Simulation summary

formula, space group, theory, result
Sc4BSe3, Cmmm, r2SCAN with the coupling to phonons, "Sommerfeld coefficient γ (r2SCAN, SOC-corrected where applicable) 6.56 mJ/(mol K²)"
Sr2CdP2, Cmc21, "r2SCAN with independent particles and HSE06's gap, at long wavelengths", independent-particle birefringence Δn in the long-wavelength limit 0.031; n(0) (IPA) 2.83
BaSrMgSb2, No. 36, Boltzmann equation in r2SCAN+rVV10, "ratio of coherence conductivity κ_c to total lattice thermal conductivity κ_L at 300 K (BTE with the r2SCAN functional) 4.34 %; κ_L,max/κ_L,min at 300 K (r2SCAN, BTE) 1.71; lattice thermal conductivity along the least conductive direction at 300 K (BTE, r2SCAN) 1.50 W/(m·K); mean fractional phonon linewidth at T = 300 K from r²SCAN Boltzmann transport calculations 1.44 %; r²SCAN+rVV10 κ_l,avg at T = 300 K 1.92 W/(m·K)"
ordered Hf0.125Zr0.875(110) surface, No. 71, r2SCAN, WF 3.63 eV
Cu2InS3, No. 43, r2SCAN+rVV10, D_calc 4.79 g/cm^3; energy above the lowest-energy combination of other phases -5 meV/atom; cohesive energy of the solid 3.89 eV per atom; density of states at the Fermi energy 0.44 per eV per atom
W2AlB2, No. 127, time-dependent r2SCAN, main EELS peak energy (TDDFT) 24.4 eV
SrMg2O3, No. 36, HSE06, computed bandgap energy 4.92 eV
strontium uranate, No. 166, HSE06, V/N 13.5 A^3/atom
Co4SnSb12, Im-3, "r2SCAN, from the Fermi surface", mean free-carrier plasma frequency ω_pl 2.88 eV
Th5Rh2, C2/c, r2SCAN, "r2SCAN plasma frequency 2.77 eV; r2SCAN resistivity of a square wire of width 8 nm at 300 K 128.9 micro-ohm cm; r2SCAN electron-phonon resistivity at 77 K in the Ziman approximation 30.05 micro-ohm cm; Drude momentum relaxation time at T = 300 K calculated with r²SCAN 4.8 fs; phonon-limited temperature coefficient of resistivity α (r2SCAN, 300 K) 0.340 % per K; ratio of the largest to the smallest principal resistivity calculated with r2SCAN 1.39"
MgAs2, No. 12, r2SCAN, V/N 20.8 A^3/atom
Ag2ZrF7, No. 15, r2SCAN+rVV10, V/N 11.7 A^3/atom